Relaxed structures from a DFT study of these cases:
- Fe on Ga's site with added H near the interface of Si3N4 on the polar faces of GaN
- Fe on Ga's site near the interface of Si3N4 on the polar faces of GaN

They can include metastable forms and reference structures, such as a clean host or a free molecule. Learned potentials proposed many of the starting structures, and made any amorphous part.

A periodic cell (FeGa74H22N146Si50, net moment 4 μB), relaxed in r2SCAN:
293
Lattice="11.4786 0 0 -0.4415 11.4701 0 -0.2932 -0.2245 23.9293" pbc="T T T"
H 7.255 10.305 0.018
N 10.165 1.232 0.44
N 0.037 6.629 0.541
N 9.188 4.404 0.684
N 1.692 0.434 0.837
N 6.999 1.967 0.79
N 3.844 2.716 0.835
N 0.766 3.569 0.834
N 6.138 4.981 0.761
N 2.176 8.857 0.82
N 10.546 9.636 0.776
N 4.31 11.094 0.776
N 3.066 5.775 0.851
N 8.312 7.354 0.923
N 5.274 8.077 0.881
N 7.425 10.405 1.007
Ga 8.743 2.5 1.249
Ga 10.142 7.841 1.344
Ga 9.24 10.973 1.313
Ga 6.537 0.275 1.442
Ga 3.382 0.904 1.445
Ga 0.407 1.682 1.35
Ga 5.699 3.172 1.404
Ga 10.955 4.875 1.417
Ga 4.758 6.262 1.406
Ga 1.792 7.027 1.352
Ga 0.849 10.183 1.375
Ga 2.589 4.088 1.459
Ga 7.852 5.56 1.457
Ga 7.006 8.615 1.55
Ga 3.929 9.338 1.476
N 0.36 1.748 3.324
N 8.803 2.506 3.266
N 10.973 4.835 3.336
N 1.7 7.085 3.334
N 10.115 7.85 3.305
N 9.23 10.939 3.292
N 6.543 0.199 3.395
N 3.49 0.953 3.391
N 5.664 3.262 3.363
N 2.577 4.004 3.401
N 7.883 5.55 3.376
N 4.822 6.317 3.375
N 3.927 9.365 3.393
N 0.827 10.125 3.352
N 7.012 8.613 3.452
Ga 1.694 0.465 3.957
Ga 10.099 1.239 3.986
Ga 7.021 1.998 3.957
Ga 3.911 2.739 4.02
Ga 0.809 3.513 3.993
Ga 9.218 4.269 3.981
Ga 6.11 5.032 4.015
Ga 3.032 5.807 3.977
Ga -0.043 6.604 4.009
Ga 8.359 7.336 4.01
Ga 5.24 8.083 4.047
Ga 2.142 8.854 3.99
Ga 10.541 9.649 3.968
Ga 7.464 10.427 3.999
Ga 4.353 11.158 4.045
N 1.707 0.485 5.922
N 10.102 1.226 5.948
N 7.018 1.989 5.928
N 0.815 3.515 5.95
N 9.223 4.277 5.932
N 3.029 5.806 5.942
N 8.352 7.346 5.948
N 2.163 8.862 5.93
N 10.552 9.654 5.934
N 7.462 10.412 5.949
N 3.914 2.752 5.969
N 6.123 5.036 5.955
N -0.056 6.586 5.955
N 5.24 8.092 5.98
N 4.352 11.161 5.989
Ga 0.862 10.165 6.518
Ga 6.57 0.209 6.593
Ga 3.462 0.976 6.609
Ga 0.387 1.733 6.613
Ga 8.774 2.493 6.589
Ga 5.684 3.248 6.588
Ga 2.583 4.026 6.594
Ga 10.987 4.794 6.591
Ga 7.892 5.556 6.559
Ga 4.791 6.3 6.595
Ga 1.72 7.089 6.583
Ga 10.112 7.88 6.598
Ga 7.013 8.624 6.571
Ga 3.915 9.369 6.6
Ga 9.225 10.913 6.607
N 8.765 2.503 8.541
N 5.675 3.241 8.539
N 10.998 4.791 8.545
N 7.87 5.551 8.497
N 4.786 6.285 8.544
N 1.719 7.093 8.529
N 10.088 7.856 8.528
N 6.994 8.621 8.516
N 3.933 9.354 8.541
N 1.074 10.217 8.462
N 9.16 10.949 8.544
N 6.533 0.205 8.555
N 3.471 0.994 8.565
N 0.39 1.724 8.591
N 2.578 4.02 8.554
H 0.136 9.939 8.772
Ga 9.208 4.302 9.129
Ga -0.057 6.61 9.143
Ga 8.312 7.326 9.123
Ga 5.247 8.073 9.141
Ga 10.087 1.22 9.205
Ga 6.999 1.983 9.187
Ga 3.91 2.765 9.214
Ga 0.833 3.515 9.238
Ga 6.125 5.014 9.157
Ga 3.011 5.798 9.196
Ga 2.201 8.835 9.221
Ga 7.404 10.405 9.194
Ga 4.316 11.148 9.172
Ga 1.742 0.492 9.279
Fe 9.988 9.524 9.55
N 8.338 7.367 11.048
N 10.053 1.242 11.147
N 9.193 4.341 11.056
N 6.133 4.984 11.11
N 2.998 5.804 11.143
N -0.066 6.638 11.066
N 5.241 8.047 11.079
N 4.266 11.095 11.11
N 6.986 1.963 11.157
N 3.89 2.759 11.17
N 0.824 3.525 11.237
N 2.136 8.836 11.174
N 7.415 10.403 11.175
N 1.71 0.428 11.251
N 10.517 9.758 11.464
Ga 6.461 0.162 11.722
Ga 8.767 2.566 11.7
Ga 10.957 4.865 11.654
Ga 7.861 5.614 11.726
Ga 4.791 6.252 11.706
Ga 6.995 8.588 11.711
Ga 0.344 1.708 11.85
Ga 5.66 3.217 11.776
Ga 1.669 7.053 11.82
Ga 10.086 7.879 11.783
Ga 3.926 9.285 11.754
Ga 3.479 0.965 11.864
Ga 2.598 4.053 11.924
Ga 9.101 11.024 11.947
Ga 0.908 10.106 12.013
H 3.737 1.117 13.443
H 0.219 1.51 13.389
N 6.092 0.001 13.555
N 8.937 2.941 13.557
N 10.791 5.184 13.59
N 8.068 5.758 13.644
N 5.004 6.098 13.603
N 6.981 8.27 13.601
N 1.397 7.12 13.745
N 9.987 7.786 13.666
N 4.055 8.676 13.745
N 2.945 4.268 13.8
N 5.572 3.13 13.867
N 9.013 -0.007 13.959
H -0.02 4.513 14.002
N 1.57 9.811 13.963
H 6.544 3.379 14.086
Si 9.146 4.561 14.088
H 4.257 9.613 14.129
Si 8.388 7.398 14.167
Si 5.489 7.604 14.198
Si -0.217 6.815 14.282
Si 4.55 4.644 14.357
H 0.445 2.645 14.46
Si 2.379 8.331 14.485
H 9.312 10.962 14.508
Si 5.588 1.329 14.586
Si 6.944 11.173 14.631
Si 8.823 1.714 14.727
N 0.549 3.386 15.159
N 7.243 1.371 15.294
Si 2.171 3.895 15.269
Si 0.89 10.588 15.254
N 1.514 0.795 15.509
N 10.663 10.634 15.68
N 3.365 2.726 15.849
N 9.202 4.317 15.755
N 4.648 0.447 15.91
N 10.09 1.827 15.919
N 5.686 7.639 15.909
N 8.459 7.841 15.871
N 6.58 10.163 15.932
N -0.388 6.772 16.028
N 4.706 4.822 16.088
Si 10.612 3.449 16.181
N 2.799 8.031 16.174
Si -0.108 0.794 16.286
Si 3.013 1.165 16.283
H 9.038 5.105 16.368
N 1.95 5.243 16.4
Si 7.031 8.576 16.448
Si 9.802 7.571 16.906
Si 4.369 7.917 16.905
N 1.283 10.018 16.898
Si 5.263 10.853 16.925
Si 4.535 3.33 16.982
H 6.42 2.051 17.066
Si 3.446 5.383 17.204
Si 0.501 5.738 17.163
Si -0.369 10.186 17.301
N 4.242 9.566 17.535
N 11.074 4.196 17.621
Si 2.505 9.157 17.606
N 5.693 2.351 17.722
H 6.81 6.035 17.842
N 2.585 1.343 17.93
N 10.3 8.904 17.945
N -0.148 0.304 18.007
N 9.397 6.422 18.097
N 4.062 6.687 18.104
N 6.853 0.109 18.175
N 3.494 3.991 18.199
N 7.082 8.757 18.158
H 2.036 0.604 18.343
N 0.606 6.735 18.596
H 8.742 2.127 18.654
Si 7.925 5.979 18.801
Si 2.668 2.721 18.938
Si 7.371 10.35 18.884
N 9.641 2.193 19.126
Si 10.061 3.874 19.058
Si 5.914 1.264 19.153
N 8.355 4.413 19.339
N 2.106 8.84 19.34
Si 10.361 0.673 19.424
Si 10.567 6.5 19.38
N 8.978 10.66 19.508
Si 10.11 9.285 19.649
Si 6.502 8.115 19.725
Si 4.277 6.266 19.828
Si 1.606 7.258 19.948
N 4.976 -0.075 19.952
N 1.295 3.018 19.966
N 3.811 2.292 20.122
N 10.927 4.966 20.082
N 5.43 4.891 20.166
N 2.567 5.85 20.277
N 7.499 6.851 20.253
N 9.901 7.761 20.324
N 4.894 7.913 20.277
N 6.639 9.744 20.321
N 6.399 2.462 20.371
Si 7.117 4.024 20.439
N 2.141 0.311 20.51
Si 1.125 4.644 20.615
N -0.028 9.88 20.603
Si 1.717 10.055 20.587
Si 3.775 0.732 20.796
Si 4.895 3.359 20.755
Si 4.781 9.728 20.806
N 10.989 0.927 21.138
Si 1.13 1.589 21.056
H -0.388 10.694 21.118
Si 8.695 7.364 21.475
H 0.167 8.226 21.525
N 0.707 7.362 21.566
N 3.138 9.87 21.679
Si 7.261 10.088 21.919
N 8.364 0.28 22.148
N 7.367 4.293 22.175
N 0.776 4.825 22.323
N 8.206 8.74 22.323
N 4.519 3.633 22.412
N 9.548 6.02 22.365
N 5.531 10.141 22.406
H 7.564 0.819 22.503
N 4.079 0.935 22.471
Si 9.804 1.254 22.5
N 1.677 2.295 22.538
N 10.123 3.029 22.519
H 5.5 6.115 22.56
Si -0.161 6.232 22.651
Si 8.972 4.39 22.837
Si 5.79 4.718 22.941
Si 3.431 2.403 23.044
Si 0.383 3.348 23.042
Si 4.054 10.825 22.958
H 1.939 8.63 23.727
H 10.178 9.395 23.684
H 7.965 7.282 23.841
H 5.022 7.904 23.79

A periodic cell (FeGa74H22N146Si50, charge -2), relaxed in r2SCAN:
293
Lattice="11.4786 0 0 -0.4415 11.4701 0 -0.2932 -0.2245 23.9293" pbc="T T T"
H 7.226 10.301 0.01
N 10.162 1.23 0.43
N 0.036 6.627 0.533
N 9.184 4.404 0.679
N 1.691 0.432 0.81
N 6.993 1.964 0.776
N 3.841 2.713 0.833
N 0.765 3.568 0.829
N 6.136 4.976 0.763
N 3.065 5.773 0.84
N 2.174 8.853 0.813
N 10.541 9.633 0.76
N 4.305 11.09 0.773
N 8.305 7.351 0.913
N 5.268 8.073 0.88
N 7.415 10.402 0.996
Ga 8.734 2.499 1.257
Ga 10.136 7.839 1.341
Ga 9.233 10.969 1.306
Ga 0.408 1.676 1.352
Ga 5.696 3.167 1.416
Ga 10.951 4.873 1.422
Ga 4.753 6.259 1.418
Ga 1.791 7.024 1.359
Ga 0.847 10.182 1.37
Ga 6.532 0.276 1.45
Ga 3.372 0.899 1.453
Ga 2.589 4.088 1.466
Ga 7.849 5.56 1.466
Ga 3.923 9.335 1.485
Ga 7.001 8.611 1.553
N 0.36 1.747 3.312
N 8.795 2.511 3.257
N 10.968 4.835 3.332
N 1.696 7.083 3.329
N 10.11 7.845 3.287
N 0.824 10.124 3.331
N 9.221 10.942 3.27
N 6.534 0.202 3.391
N 3.48 0.95 3.389
N 5.658 3.261 3.368
N 2.576 4.004 3.4
N 7.879 5.552 3.377
N 4.818 6.317 3.379
N 7.007 8.611 3.447
N 3.921 9.366 3.394
Ga 1.684 0.455 3.98
Ga 10.096 1.241 3.982
Ga 7.017 1.997 3.975
Ga 3.903 2.732 4.038
Ga 0.806 3.513 4
Ga 9.214 4.269 3.994
Ga 6.107 5.032 4.031
Ga 3.026 5.809 3.993
Ga -0.05 6.609 4.021
Ga 8.362 7.34 4.026
Ga 2.13 8.858 4.004
Ga 10.535 9.647 3.96
Ga 7.459 10.428 4.003
Ga 5.236 8.086 4.062
Ga 4.346 11.159 4.062
N 1.689 0.474 5.924
N 10.099 1.237 5.922
N 7.014 1.99 5.934
N 0.814 3.527 5.942
N 9.219 4.28 5.935
N 3.029 5.807 5.946
N 2.149 8.863 5.928
N 10.533 9.652 5.885
N 7.45 10.415 5.933
N 3.906 2.741 5.981
N 6.122 5.035 5.965
N -0.063 6.595 5.951
N 8.354 7.352 5.95
N 5.234 8.098 5.987
N 4.341 11.164 5.998
Ga 6.568 0.204 6.609
Ga 3.43 0.96 6.646
Ga 0.381 1.739 6.615
Ga 8.778 2.489 6.605
Ga 5.679 3.244 6.605
Ga 2.58 4.027 6.607
Ga 10.985 4.808 6.603
Ga 7.897 5.568 6.581
Ga 4.789 6.306 6.608
Ga 1.711 7.093 6.597
Ga 7.018 8.63 6.584
Ga 3.891 9.371 6.617
Ga 0.812 10.147 6.589
Ga 9.232 10.909 6.604
Ga 10.117 7.915 6.656
N 8.773 2.5 8.548
N 10.999 4.811 8.549
N 7.886 5.579 8.51
N 4.793 6.294 8.55
N 1.723 7.083 8.533
N 7.002 8.625 8.52
N 0.863 10.131 8.473
N 9.211 10.915 8.498
N 6.549 0.191 8.564
N 3.421 0.968 8.596
N 0.397 1.772 8.563
N 5.67 3.239 8.552
N 2.589 4.028 8.561
N 10.123 7.944 8.56
N 3.898 9.354 8.554
Ga 9.213 4.304 9.127
Ga -0.08 6.663 9.138
Ga 8.395 7.396 9.124
Ga 5.248 8.093 9.141
Ga 10.127 1.16 9.199
Ga 7.011 1.975 9.185
Ga 3.892 2.742 9.214
Ga 0.832 3.527 9.228
Ga 6.141 5.026 9.153
Ga 3.013 5.811 9.199
Ga 2.099 8.876 9.194
Ga 7.504 10.394 9.166
Ga 4.309 11.148 9.166
Ga 1.602 0.374 9.291
Fe 10.646 9.922 9.538
H -0.478 11.277 10.047
N 9.194 4.35 11.059
N 6.143 5 11.105
N 3.005 5.816 11.15
N -0.061 6.64 11.07
N 8.346 7.38 11.051
N 5.252 8.059 11.083
N 7.453 10.4 11.149
N 4.292 11.102 11.114
N 10.048 1.282 11.159
N 6.989 1.966 11.161
N 3.906 2.778 11.183
N 0.831 3.537 11.235
N 2.132 8.855 11.18
N 1.768 0.459 11.348
Ga 10.961 4.875 11.641
N 10.549 9.724 11.6
Ga 6.503 0.145 11.703
Ga 8.767 2.576 11.705
Ga 7.874 5.634 11.711
Ga 4.799 6.264 11.698
Ga 10.091 7.907 11.748
Ga 7.015 8.602 11.704
Ga 3.923 9.287 11.731
Ga 3.53 0.985 11.834
Ga 5.682 3.238 11.771
Ga 1.666 7.073 11.809
Ga 0.35 1.721 11.859
Ga 2.596 4.066 11.915
Ga 9.163 11.005 11.858
Ga 0.914 10.128 12.054
H 0.18 1.576 13.404
N 6.096 -0.064 13.532
H 3.983 1.202 13.494
N 8.918 2.946 13.569
N 10.791 5.173 13.591
N 8.056 5.753 13.643
N 4.996 6.101 13.602
N 6.983 8.268 13.603
N 9.985 7.756 13.666
N 5.578 3.156 13.847
N 2.943 4.258 13.803
N 1.4 7.119 13.751
N 4.057 8.666 13.751
N 8.991 0.012 13.972
H -0.023 4.498 13.991
N 1.603 9.811 14
H 6.546 3.385 14.096
Si 9.138 4.561 14.084
H 4.262 9.611 14.113
Si 8.393 7.391 14.156
Si 5.492 7.604 14.19
Si 4.557 4.639 14.34
Si -0.22 6.807 14.271
Si 5.494 1.287 14.49
H 0.433 2.649 14.454
Si 2.388 8.323 14.489
H 9.298 10.969 14.478
Si 6.932 11.177 14.627
Si 8.785 1.705 14.722
N 0.547 3.373 15.174
N 7.184 1.371 15.261
Si 2.17 3.885 15.267
Si 0.895 10.582 15.27
N 1.503 0.792 15.514
N 10.667 10.623 15.692
N 3.36 2.712 15.85
N 9.201 4.329 15.758
N 4.619 0.411 15.902
N 10.063 1.826 15.927
N 5.687 7.631 15.91
N 8.459 7.838 15.872
N 6.574 10.16 15.934
N -0.382 6.768 16.032
N 4.705 4.81 16.082
Si 10.6 3.445 16.177
N 2.799 8.022 16.188
Si -0.128 0.792 16.274
Si 3.006 1.15 16.285
H 9.059 5.128 16.361
N 1.952 5.231 16.408
Si 7.03 8.574 16.438
Si 9.805 7.57 16.897
Si 4.373 7.909 16.906
N 1.289 10.026 16.924
Si 5.253 10.846 16.909
H 6.386 2.006 17.021
Si 4.536 3.316 16.968
Si 3.453 5.372 17.199
Si 0.5 5.732 17.159
Si -0.365 10.189 17.31
N 11.066 4.191 17.622
Si 2.511 9.149 17.608
N 4.248 9.554 17.55
N 5.69 2.328 17.704
H 6.81 6.034 17.84
N 2.583 1.335 17.935
N 10.305 8.901 17.949
N -0.157 0.308 18.009
N 9.397 6.425 18.097
N 4.069 6.674 18.106
N 6.855 0.102 18.171
N 3.504 3.981 18.197
N 7.084 8.75 18.157
H 2.02 0.603 18.341
H 8.753 2.122 18.621
N 0.607 6.726 18.6
Si 7.926 5.98 18.796
Si 2.667 2.718 18.933
Si 7.369 10.343 18.877
Si 5.92 1.259 19.138
N 9.629 2.191 19.134
Si 10.057 3.871 19.054
N 8.351 4.413 19.336
N 2.107 8.831 19.347
Si 10.356 0.672 19.423
Si 10.566 6.497 19.377
N 8.975 10.655 19.512
Si 10.11 9.282 19.648
Si 6.5 8.112 19.72
Si 4.277 6.261 19.824
N 4.975 -0.072 19.948
Si 1.606 7.251 19.949
N 1.289 3.015 19.959
N 3.796 2.296 20.132
N 10.921 4.961 20.081
N 5.429 4.889 20.166
N 2.567 5.843 20.278
N 7.498 6.849 20.25
N 9.902 7.757 20.325
N 4.894 7.908 20.277
N 6.636 9.742 20.317
N 6.392 2.462 20.358
Si 7.113 4.023 20.435
N 2.14 0.305 20.513
Si 1.119 4.638 20.611
N -0.029 9.877 20.604
Si 1.718 10.05 20.587
Si 3.774 0.733 20.794
Si 4.892 3.357 20.752
Si 4.78 9.729 20.801
N 10.987 0.925 21.136
Si 1.128 1.588 21.053
H -0.388 10.694 21.116
Si 8.694 7.361 21.472
H 0.169 8.222 21.525
N 0.708 7.357 21.567
N 3.139 9.867 21.677
Si 7.26 10.088 21.914
N 8.361 0.279 22.143
N 7.365 4.287 22.171
N 0.773 4.821 22.318
N 8.205 8.74 22.313
N 4.521 3.628 22.411
N 9.545 6.017 22.361
N 5.529 10.142 22.4
H 7.566 0.81 22.523
N 4.079 0.932 22.469
Si 9.803 1.252 22.504
N 1.677 2.297 22.531
N 10.122 3.028 22.513
H 5.503 6.106 22.558
Si -0.162 6.229 22.653
Si 8.97 4.387 22.838
Si 5.79 4.71 22.947
Si 3.43 2.399 23.046
Si 0.382 3.346 23.042
Si 4.052 10.822 22.96
H 1.944 8.623 23.721
H 10.174 9.392 23.669
H 7.952 7.273 23.833
H 5.012 7.897 23.789

A periodic cell (FeGa74H22N146Si50, charge +2), relaxed in r2SCAN:
293
Lattice="11.4786 0 0 -0.4415 11.4701 0 -0.2932 -0.2245 23.9293" pbc="T T T"
H 7.21 10.317 0.018
N 10.152 1.242 0.438
N 0.026 6.638 0.546
N 9.178 4.415 0.685
N 6.98 1.979 0.789
N 3.831 2.722 0.838
N 0.753 3.575 0.836
N 6.123 4.992 0.762
N 2.155 8.865 0.833
N 10.527 9.644 0.78
N 4.291 11.098 0.78
N 1.675 0.442 0.862
N 3.044 5.786 0.893
N 8.295 7.364 0.922
N 5.25 8.088 0.888
N 7.401 10.414 1.006
Ga 8.725 2.513 1.234
Ga 10.123 7.847 1.338
Ga 9.216 10.983 1.297
Ga 6.515 0.289 1.435
Ga 0.385 1.695 1.351
Ga 5.683 3.184 1.402
Ga 10.942 4.885 1.417
Ga 4.752 6.272 1.408
Ga 1.766 7.043 1.37
Ga 0.827 10.185 1.377
Ga 3.372 0.912 1.45
Ga 2.571 4.083 1.464
Ga 7.838 5.57 1.454
Ga 6.987 8.622 1.544
Ga 3.906 9.347 1.489
N 0.346 1.754 3.331
N 8.778 2.525 3.255
N 10.958 4.847 3.343
N 10.094 7.858 3.311
N 9.199 10.953 3.287
N 6.508 0.214 3.388
N 3.453 0.957 3.406
N 5.639 3.273 3.366
N 2.559 4.01 3.407
N 7.864 5.565 3.379
N 4.803 6.325 3.381
N 1.68 7.099 3.363
N 3.892 9.372 3.414
N 0.798 10.133 3.363
N 6.987 8.618 3.453
Ga 6.998 2.01 3.944
Ga 10.506 9.662 3.947
Ga 1.664 0.462 3.974
Ga 10.073 1.262 3.958
Ga 3.89 2.742 4.022
Ga 0.792 3.521 3.99
Ga 9.198 4.282 3.97
Ga 6.093 5.039 4.012
Ga 3.017 5.812 3.974
Ga -0.067 6.615 4.017
Ga 8.339 7.349 4.007
Ga 5.215 8.091 4.047
Ga 2.107 8.872 4.017
Ga 7.424 10.439 3.97
Ga 4.326 11.168 4.046
N 10.074 1.264 5.92
N 6.991 2 5.922
N 9.204 4.296 5.927
N 3.015 5.807 5.944
N 10.492 9.676 5.935
N 7.406 10.428 5.92
N 1.661 0.458 5.971
N 3.888 2.742 5.979
N 0.799 3.519 5.951
N 6.11 5.043 5.959
N -0.082 6.605 5.986
N 8.339 7.368 5.968
N 5.211 8.102 5.987
N 2.103 8.887 5.988
N 4.315 11.167 5.994
Ga 9.155 10.964 6.512
Ga 6.528 0.227 6.579
Ga 3.425 0.968 6.617
Ga 0.355 1.744 6.606
Ga 8.741 2.519 6.568
Ga 5.66 3.254 6.582
Ga 2.568 4.025 6.592
Ga 10.967 4.793 6.58
Ga 7.877 5.569 6.554
Ga 4.778 6.303 6.59
Ga 1.713 7.081 6.589
Ga 10.092 7.912 6.584
Ga 6.986 8.645 6.555
Ga 3.884 9.379 6.601
Ga 0.767 10.156 6.578
N 9.021 11.08 8.448
N 6.491 0.219 8.548
N 8.732 2.542 8.527
N 5.654 3.246 8.538
N 10.998 4.771 8.537
N 7.897 5.603 8.497
N 4.802 6.285 8.541
N 1.754 7.052 8.535
N 7.004 8.645 8.507
N 3.905 9.351 8.547
N 3.399 0.944 8.58
N 0.368 1.712 8.59
N 2.575 4 8.556
N 10.194 7.946 8.608
N 0.786 10.07 8.644
H 9.708 10.409 8.811
Ga 9.202 4.324 9.127
Ga 0.005 6.538 9.144
Ga 8.331 7.386 9.121
Ga 5.248 8.07 9.133
Ga 10.055 1.294 9.184
Ga 6.976 1.993 9.178
Ga 3.892 2.737 9.214
Ga 0.84 3.497 9.242
Ga 6.139 5.02 9.152
Ga 3.045 5.765 9.2
Ga 2.204 8.789 9.241
Ga 7.358 10.422 9.176
Ga 4.29 11.143 9.18
Ga 1.67 0.451 9.306
Fe 10.992 9.273 9.594
N 8.354 7.366 11.027
N 10.066 1.238 11.122
N 6.998 1.958 11.149
N 9.211 4.338 11.051
N 6.154 4.974 11.105
N 3.026 5.78 11.145
N -0.025 6.586 11.064
N 5.27 8.033 11.069
N 7.423 10.391 11.141
N 4.277 11.085 11.115
N 3.903 2.741 11.168
N 0.842 3.494 11.243
N 2.189 8.807 11.196
N 10.558 9.726 11.233
N 1.713 0.406 11.269
Ga 6.468 0.165 11.719
Ga 8.768 2.57 11.699
Ga 10.977 4.823 11.671
Ga 7.874 5.608 11.721
Ga 4.815 6.24 11.71
Ga 10.095 7.792 11.728
Ga 7.011 8.581 11.704
Ga 5.672 3.21 11.777
Ga 1.708 7.019 11.833
Ga 3.981 9.271 11.767
Ga 3.498 0.962 11.875
Ga 0.348 1.694 11.869
Ga 2.619 4.033 11.932
Ga 9.077 11.037 11.871
Ga 1.065 10.111 12.07
H 3.681 1.086 13.445
H 0.201 1.473 13.399
N 8.962 2.954 13.544
N 6.115 0.008 13.551
N 10.812 5.202 13.591
N 8.111 5.789 13.628
N 5.036 6.097 13.602
N 10.026 7.837 13.609
N 7.002 8.287 13.587
N 1.426 7.122 13.743
N 4.085 8.678 13.747
N 2.966 4.277 13.801
N 9.044 -0.017 13.913
N 5.592 3.126 13.869
H 0 4.538 14.026
N 1.591 9.806 13.965
H 6.566 3.38 14.08
Si 9.167 4.576 14.088
Si 8.419 7.433 14.15
H 4.289 9.612 14.139
Si 5.519 7.603 14.202
Si -0.195 6.836 14.272
Si 4.574 4.646 14.365
H 0.465 2.651 14.46
Si 2.417 8.319 14.493
H 9.345 10.96 14.466
Si 5.638 1.335 14.601
Si 6.976 11.165 14.616
Si 8.859 1.718 14.709
N 0.564 3.4 15.148
N 7.289 1.366 15.282
Si 2.186 3.907 15.273
Si 0.908 10.595 15.261
N 1.539 0.8 15.499
N 9.215 4.322 15.75
N 10.684 10.638 15.671
N 3.38 2.741 15.847
N 8.492 7.869 15.848
N 4.677 0.463 15.904
N 10.118 1.831 15.9
N 5.716 7.644 15.908
N 6.604 10.17 15.924
N -0.375 6.79 16.012
N 4.724 4.833 16.09
Si 10.628 3.456 16.179
N 2.827 8.035 16.17
Si -0.087 0.799 16.284
Si 3.036 1.177 16.278
H 9.046 5.104 16.369
N 1.965 5.258 16.395
Si 7.058 8.587 16.447
Si 9.819 7.584 16.903
Si 4.398 7.922 16.909
N 1.301 10.013 16.889
Si 5.29 10.864 16.924
Si 4.552 3.342 16.987
H 6.452 2.075 17.085
Si 3.459 5.394 17.206
Si 0.511 5.748 17.158
Si -0.353 10.191 17.299
N 4.26 9.575 17.524
N 11.088 4.207 17.615
Si 2.525 9.163 17.611
N 5.706 2.359 17.725
H 6.821 6.039 17.837
N 2.601 1.35 17.923
N 10.313 8.912 17.942
N -0.131 0.31 18
N 9.408 6.43 18.087
N 4.077 6.696 18.105
N 6.862 0.118 18.174
N 3.503 3.999 18.197
N 7.099 8.765 18.155
H 2.06 0.606 18.338
N 0.615 6.746 18.588
H 8.744 2.136 18.665
Si 7.936 5.985 18.796
Si 2.679 2.726 18.937
Si 7.382 10.359 18.885
N 9.656 2.201 19.11
Si 10.071 3.881 19.056
Si 5.918 1.269 19.159
N 8.366 4.422 19.341
N 2.117 8.848 19.337
Si 10.372 0.681 19.417
Si 10.577 6.508 19.375
N 8.989 10.67 19.501
Si 10.117 9.296 19.645
Si 6.512 8.124 19.722
Si 4.288 6.274 19.832
Si 1.615 7.266 19.944
N 4.983 -0.074 19.954
N 1.31 3.025 19.97
N 3.828 2.292 20.112
N 10.942 4.974 20.078
N 5.437 4.898 20.168
N 7.51 6.859 20.248
N 2.575 5.859 20.275
N 9.905 7.768 20.318
N 4.904 7.921 20.275
N 6.648 9.752 20.32
N 6.409 2.47 20.373
Si 7.124 4.034 20.44
N 2.147 0.318 20.505
Si 1.139 4.652 20.617
N -0.022 9.885 20.601
Si 1.724 10.063 20.586
Si 3.78 0.736 20.795
Si 4.902 3.364 20.757
Si 4.788 9.731 20.808
N 10.992 0.935 21.134
Si 1.133 1.594 21.056
H -0.384 10.696 21.121
Si 8.7 7.372 21.476
H 0.171 8.236 21.522
N 0.705 7.367 21.559
N 3.141 9.874 21.68
Si 7.267 10.095 21.92
N 8.364 0.288 22.139
N 7.363 4.306 22.177
N 0.782 4.831 22.327
N 8.214 8.748 22.325
N 4.513 3.639 22.413
N 9.552 6.027 22.363
N 5.534 10.146 22.409
H 7.558 0.832 22.471
N 4.077 0.94 22.473
Si 9.801 1.263 22.49
N 1.671 2.295 22.544
N 10.119 3.038 22.517
H 5.491 6.127 22.561
Si -0.16 6.238 22.649
Si 8.968 4.4 22.836
Si 5.785 4.73 22.939
Si 3.427 2.407 23.044
Si 0.376 3.354 23.041
Si 4.051 10.827 22.958
H 1.921 8.635 23.74
H 10.161 9.399 23.687
H 7.95 7.294 23.84
H 4.992 7.92 23.797
